First-principles data

Task: estimate the ωB97X-D3(BJ) result for gaseous NiH(CH2CHCH2).
Answer: total dipole moment 2.23 D

Q: What does ωB97M-V//ωB97X-D3(BJ) give for the gas-phase dissociative electron attachment e⁻ + AlMe2(nPr) → AlMe(nPr)⁻ + CH3 (remark: not checked against measurements)?
A: The E_th (thermochemical, 0 K) is 2.63 eV.

Task: estimate the r2SCAN+rVV10 result for the reaction Si-Si + H2 → Si-H + H-Si of one molecule with one Si-Si bond in a-Si:H with 10 at.% H (H₁₂Si₁₀₈ model) (at one 2.34 Å bond picked for a low transition state, with the attacked Si bonded to 4 Si, and the leaving Si to 4 Si at angles of 93°, 104° and 139° to the bond, at the transition state) (remark: a learned potential made the glass; other bonds change too; the highest of 3 saddles).
Answer: QTAIM charge of the attacked Si center -0.03 e, atoms-in-molecules (AIM) net charge of the leaving silicon 0.39 e, net Bader charge on the reacting molecule's attacking H -0.28 e and net Bader charge on the transferring H -0.22 e

Q: What does ωB97X-D3(BJ) give for the transition state for the gas-phase ligand-exchange reaction MoOCl₄ + Al(CH₃)₃ → MoO(CH₃)Cl₃ + Al(CH₃)₂Cl (step 1 of the 2-step singlet mechanism)?
A: The Mo-Cl internuclear distance for the bond broken in going from reactants to products is 2.47 angstrom, the Mo-Cl Mayer bond order (bond broken by the reaction) is 0.69, the Al-C internuclear distance for the bond broken in going from reactants to products is 2.06 angstrom, the Al-C Mayer bond order (bond broken by the reaction) is 0.67, the Mo-C bond distance (bond that forms during the reaction) is 2.57 angstrom and the Mayer bond order of the new Mo–C bond made by the reaction is 0.45.

Q: What does HSE06 on r2SCAN geometries give for a Zn atom (bonded to 4 O at 1.95 to 2.03 Å) in amorphous In-Zn oxide (In:Zn = 1:1) (defect-free, quenched sample 2) (remark: such values missed their lab check; a learned potential made the glass)?
A: The C_Q(⁶⁷Zn) is 23.3 MHz.

Task: estimate the r2SCAN+rVV10 result for the reaction N(surface) + 3 HCl(g) → 3 Cl(surface) + NH3(g) on β-Si₃N₄(101̄0) (bare starting surface) after loss of 3.0 N/nm² and uptake of 3 Cl per N lost (lateral cell area of 1.32 nm²) (remark: not checked against measurements; a rebuilt layer, which a real surface needn't reach; this coverage is unstable against its neighbours, or a lower structure was missed).
Answer: mean ΔE_rxn from zero up to this coverage -3.98 eV and ΔE_r averaged over the coverage interval starting at 2.3 nm⁻² and ending at this coverage -0.91 eV

Task: estimate the ωB97X-D3(BJ) result for gaseous GeMe2Br (name: bromodimethylgermanium).
Answer: net atomic charge of germanium in the Hirshfeld scheme 0.30 e, Hirshfeld partial charge on each Me ligand -0.06 e, net atomic charge of bromine in the Hirshfeld scheme -0.18 e, Hirshfeld spin population on the Ge atom 0.68, Hirshfeld spin population on each methyl ligand 0.11 and Hirshfeld spin population on the Br atom 0.11

Q: What does CCSD(T)//ωB97X-D3(BJ) give for gaseous Mo(O)MeCl (name: chloro(methyl)oxomolybdenum) (remark: not checked against measurements)?
A: The first vertical ionization energy is 9.22 eV, the adiabatic ionization energy (AIE) is 8.39 eV, the vertical electron affinity (VEA) is 1.50 eV, the adiabatic electron affinity (AEA) is 1.63 eV and the vertical detachment energy of the anion is 1.64 eV.

Q: What does HSE06 ΔSCF on r2SCAN geometries give for an O atom (neighbours Ga at 1.85 Å (which has 4 O), Ga at 1.88 Å (4 O), Zn at 1.94 Å (4 O)) in Ga-Zn-O in the amorphous phase (Ga:Zn at. ratio 1:1) (quenched sample no. 1, free of defects) (remark: not checked against measurements; a learned potential made the glass)?
A: The O 1s XPS binding energy shift vs. the mean over O atoms in the defect-free film is 0.22 eV.

Q: What does LAK on r2SCAN geometries give for the 96 O atoms in InGaZnO₄ in the amorphous phase (quenched sample no. 1, free of defects) (remark: such values missed their lab check; a learned potential made the glass)?
A: The ¹⁷O C_Q magnitude averaged over all sites is 3.61 MHz, the mean absolute ¹⁷O quadrupolar coupling constant C_Q over the 54 sites coordinated by 3 metal atoms is 4.50 MHz and the mean absolute ¹⁷O quadrupolar coupling constant C_Q over the 42 sites coordinated by 4 metal atoms is 2.47 MHz.

Q: What does PBEsol on r2SCAN geometries give for the recoil ejection of N from the surface of bare (101̄0)-oriented GaN surface (kick 50° from the outward normal at a random open azimuth to the N atom, which has 3 N-Ga bonds to the surface and is outermost, 0.99 nm² cell at 0 K) (remark: not checked against measurements)?
A: The E_removal (neutral N to infinite separation, unrelaxed) is 7.40 eV.

Q: What does r2SCAN+rVV10 give for a stack of MoS2, MoS2 and WS2 (bottom to top) in AbA CaC BcB stacking (atomic planes listed from the bottom, A/B/C for anions, layers strained to share one in-plane unit cell) (remark: not checked against measurements)?
A: The valence band maximum at the Γ point with respect to the top-surface vacuum level is -5.468 eV, the share of the VBM partial charge density in layer 1 from the bottom is 20 %, the share of the VBM partial charge density in layer 2 from the bottom is 54 %, the share of the VBM partial charge density in layer 3 from the bottom is 26 %, the conduction band minimum at K relative to the top vacuum level is -4.308 eV and the layer-projected weight of the conduction band minimum (CBM) on layer 1 from the bottom is 0.00 %.

Task: estimate the r2SCAN + spin-orbit coupling result for NbReSi (space group Ima2, No. 46) (r2SCAN-optimized geometry with lattice parameters c < a < b).
Answer: ballistic-limit conductance per cross-sectional area, current crossing the (001) plane 0.157 ×10¹⁵ S/m², ballistic-limit conductance per cross-sectional area, current crossing the (100) plane 0.210 ×10¹⁵ S/m², ballistic-limit conductance per cross-sectional area, current crossing the (010) plane 0.187 ×10¹⁵ S/m², ballistic-limit conductance per cross-sectional area, current crossing the (110) plane 0.206 ×10¹⁵ S/m², ballistic-limit conductance per cross-sectional area, current crossing the (101) plane 0.199 ×10¹⁵ S/m² and ballistic-limit conductance per cross-sectional area, current crossing the (011) plane 0.172 ×10¹⁵ S/m²

Task: estimate the rev-vdW-DF2 result for AlClF₂* → AlF₂* + Cl* on Al/Rh-terminated RhAl(110).
Answer: Al-Cl bond length in the transition state (breaking bond) 2.49 angstrom, transition-state imaginary-mode wavenumber with immobile slab atoms, sign dropped 19 cm-1, q_Bader(ads) at the TS -0.33 e and zero-point energy contribution to the forward activation barrier -0.01 eV

Q: What does PBEsol give for randomly distributed P_Si substitutional defects in NiSi₂ (space group Fm3̄m, No. 225) (Si-site fraction 9%, overall site fraction 5.8/100)?
A: The root mean square deviation (RMSD) of atomic positions from the lattice sites is 0.03 angstrom and the largest principal strain against the perfect crystal at equal volume (in any cell, uncertain by up to 2 points) is 0.4 %.

Task: estimate the r2SCAN ΔSCF on r2SCAN+rVV10 geometries result for a surface Mg atom (bonded to 5 O, and to O of the adsorbate; 0.1 Å above the adsorbate-free surface's top heavy atom; one of 2 alike) beside reacted HCOOH (split into CHO2 (on Mg) and H (on O)) on clean (100)-oriented MgO surface (coverage = 0.71/nm2) (remark: its calibration, in a metal, may not carry over; other products may be lower).
Answer: BE(Mg 2p3/2) relative to E_vac of the surface prior to adsorption (single-line experimental calibration) 53.84 eV

Task: estimate the r2SCAN on r2SCAN+rVV10 geometries result for a surface O atom (bonded to 3 Hf, and to Hf of the adsorbate; 1.0 Å below the adsorbate-free surface's top heavy atom) beside the adsorbed product of the step (O)2Hf(C5H5)(NMe2)* + H2O → (O)2Hf(C5H5)(OH)* + HNMe2 (earlier: HfCp(NMe2)3 binds at O-H and loses NMe2 as HNMe2, then the grafted group loses NMe2 as HNMe2 to another O-H) on HfO₂(1̄11) (monoclinic, hydroxylated, 2.3 terminal OH nm⁻² + 2.3 bridging OH nm⁻²) (coverage = 0.76/nm2) (remark: the product may have lower forms).
Answer: ground-state Bader charge of O -1.35 e and Bader charge of O with the core hole (hole charge included) -0.82 e

Task: estimate the r2SCAN on HSE06 geometries result for a chromium-on-indium substitution in bixbyite In₂O₃ (space group Ia3̄, No. 206) (charge +1, spin 1, on the In site with 6 O at a mean 2.19 Å, about C2 symmetry, nucleus: Cr with 6 O at 1.90 to 2.12 Å, part of the defect and with the most spin) (remark: not checked against measurements).
Answer: nuclear quadrupole coupling e²qQ/h of ⁵³Cr 22.2 MHz

Task: estimate the B3LYP-D4/C-PCM result for the third transition state in the aqueous cleavage of the B-N bond of B(OH)2-NHBH2 (a cluster model of boron nitride) by HF with H3O⁺ (3 further explicit waters, etchant at 1 mol/L, its parts already together, associative path; at this point: H transfer).
Answer: B(central)–N(leaving) bond length 1.574 angstrom and absolute value of the imaginary frequency 1005 cm-1

Q: What does HISS give for a threefold-coordinated Si atom with one dangling bond and three N neighbours, near the interface between Si₃N₄ and the polar faces of GaN (5.1 Å into the amorphous Si3N4 from interface 2, the N face, (000-1), of GaN against Si3N4, total charge 0, reaction: Si-H + H′2 → Si-H′ + HH′) (remark: one path at one site in one model; not checked against measurements)?
A: The reaction energy is 0.00 eV.

Task: estimate the ωB97M-V//ωB97X-D3(BJ) result for gaseous AlMe2(NHMe) (name: dimethyl(methylamido)aluminium) (remark: the ion is at best metastable).
Answer: √⟨r²⟩ of the excess-electron orbital at the anion's equilibrium structure 3.0 angstrom

Task: estimate the r2SCAN+rVV10 result for Ba-substituted polar orthorhombic ZrO₂ with Ba on 3.12% of cation sites and 1.56% of the O sites vacant to compensate it ((111) thin film under -1% epitaxial strain, equal biaxial, one Zr₃₁BaO₆₃ SQS supercell, single-domain, Cartesian 1 along the longest lattice vector of the polar cell, 3 along +P with fluorite as the zero of polarization) (remark: not checked against measurements).
Answer: C44 87 GPa, C55 89 GPa and C66 119 GPa

Q: What does HSE06 ΔSCF on r2SCAN geometries give for a missing boron atom in BN (space group F4̄3m, No. 216) (charge -3, atom: N with 3 B at 1.46 Å, 1.7 Å from the defect) (remark: such values missed their lab check)?
A: The N 1s binding energy shift with respect to the pristine bulk is -4.37 eV.

Q: What does ωB97M-V//ωB97X-D3(BJ) give for the dissociative (e,2e) reaction of gas-phase POF₂ leading to neutral POF and the F⁺ ion (remark: not checked against measurements)?
A: The E_th (thermochemical, 0 K) is 20.52 eV.